tetragonal SrNi2Ge2 (#139) by PBE -> atomic volume 18.3 Å^3/atom